r2SCAN with HSE06 band edges run on BaZrO3 (I4/mcm), interstitial O (O_i) (remark: further charges may be stable) finished: transition level ε(0/2-) measured from the VBM = 2.52 eV, transition level ε(0/2-) measured down from the CBM = 2.18 eV
r2SCAN+rVV10 with HSE06 band edges run on α-As2Te3 (C2/m), As vacancy (V_As), site 4i at 0.12 0 0.44 (remark: From another starting structure this defect rearranged the whole cell, so a lower form exists, its energies are upper limits, and its levels may be wrong) finished: transition level ε(+/3-) measured from the VBM = 0.40 eV, transition level ε(+/3-) measured down from the CBM = 0.36 eV
HSE06 run on CdSnF6 (R-3), Sn-site Nb (Nb_Sn) finished: transition level ε(+/0) measured from the VBM = 5.13 eV, donor ionization energy (+/0) = 1.12 eV
HSE06 run on palmierite-type Ba3(PO4)2, H in an interstitial position (H_i) finished: transition level ε(+/-) measured from the VBM = 4.82 eV, transition level ε(+/-) measured down from the CBM = 2.18 eV
HSE06 run on C8H8O2 (P21/c), N on O's site, site 4e at 0.24 0.72 0.47 finished: acceptor ionization energy (0/-) = 2.06 eV, transition level ε(0/-) measured down from the CBM = 1.63 eV
HSE06 run on HfSnSi2O7 (C2), Hf-site Nb (Nb_Hf) (remark: further charges may be stable) finished: transition level ε(+/0) measured from the VBM = 1.86 eV, donor ionization energy (+/0) = 2.30 eV, acceptor ionization energy (0/-) = 2.71 eV, transition level ε(0/-) measured down from the CBM = 1.46 eV, transition level ε(-/3-) measured from the VBM = 3.45 eV, transition level ε(-/3-) measured down from the CBM = 0.71 eV
r2SCAN with HSE06 band edges run on LiTa3O8 (C2/c), N on O's site, site 8f at 0.12 0.2 0.6 finished: transition level ε(3+/2+) measured from the VBM = 1.55 eV, transition level ε(3+/2+) measured down from the CBM = 3.39 eV
r2SCAN+rVV10 with HSE06 band edges run on C9H6CrO3 (P2_1/m), H vacancy (V_H), site 4f at 0.47 0.14 0.86 finished: acceptor ionization energy (0/-) = 2.68 eV, transition level ε(0/-) measured down from the CBM = 1.50 eV